Simulation summary

Within HSE06@PBE, lithium hexafluoroplatinate(IV) (Li2PtF6) in P42/mnm, No. 136 ((001) biaxial strain, ε_∥ = +3%, ε_⊥ = 0) is found to have a calculated band gap E_g of 4.66 eV.

Within PBEsol, La4ZrSi2O12 in R-3 is found to have a mean atomic volume of 11.6 Å³ per atom.

Within WC, TiVO4 in Cmmm, No. 65 is found to have a density of electronic states g(E) within roughly 0.2 eV on either side of the Fermi level of 0.483 states/eV per atom, a spin polarization near the Fermi level of 99.05 % and a largest single-site spin moment (m_max) of 0.840 μB.

Within rev-vdW-DF2, CdZnO2 in P4mm, No. 99 (constrained to the SnZnO2 lattice) is found to have a density of electronic states g(E) within roughly 0.2 eV on either side of the Fermi level of 0.204 states/eV per atom and an average electron speed at the Fermi level of 4.725 10⁵ m/s.